DFT results

Compound  Space group  System  Theory  Remark  Result
intermetallic MnFe3  Pm-3m  -  PET-OMat-S (machine-learned potential)  -  Hill shear modulus 68.84 GPa; Hill Young's modulus E_H 142.2 GPa; highest Γ-point phonon frequency of the simulation cell 245.7 cm^-1; mixing enthalpy (reference states: Fe and Mn, both in space group Fm-3m) -15.00 meV/atom; Poisson's ratio (Hill) 0.033; polycrystalline longitudinal sound velocity 4.131 km s⁻¹
Hf2ZrCN2  Imm2  -  PBE  -  formation energy from the elements -1.55 eV per atom
Ta  Im-3m  (110) surface, 11.6 Å film  r²SCAN  -  DOS near E_F (about ±0.2 eV) 1.254 states/eV per atom
tantalum iron phosphide (TaFeP)  Pnma  (010)-oriented surface, 3.5 Å thin film  LDA  doubtful  DOS near E_F (about ±0.2 eV) 1.033 states/eV per atom
intermetallic RuNi  -  (100)-cut slab, film thickness ~8 Å, {111}-oriented with respect to the parent cubic axes, Cu in place of the outermost Ni  PBEsol  -  E_vac − E_F 4.88 eV
ZnCo2S4  I41/amd  Sb substituting for Zn, 1 in 4  PBEsol  -  ΔE_sub 2.40 eV
ordered Ge0.5Si0.5O2  P2/c  (001)-oriented surface, 9.3 Å thin film  r²SCAN  -  E_vac − E_CBM 3.64 eV
tungsten telluride (WTe2)  -  Se replacing Te in a sheet, site fraction 1/24  HSE06  -  ionization energy 5.03 eV